DFT results

Crystal & Symmetry & Case & Method & Electronic DOS in a window of about ±0.4 eV centered on the Fermi energy [states/eV per atom] \\
\hline
CaCo2SiP & I4mm & Ru substituting for Co, 1 in 10 & GGA-PBEsol & 0.578 \\
Hf$_2$Ti$_2$N$_3$ & P-1 & - & r²SCAN & 0.415 \\